Simulation summary

At the r2SCAN meta-GGA level, rock-salt calcium oxide (temperature: 300, carriers: electrons, doping: 19) shows a ratio of the best axis's peak power factor with electrons at 300 K by AMSET to the worst axis's at that doping of 1.0, a peak figure of merit with electrons at 300 K for an assumed lattice of 0.42, an electrons' deformation potential of 3.2 eV and an electronic permittivity, as AMSET was given it of 3.5.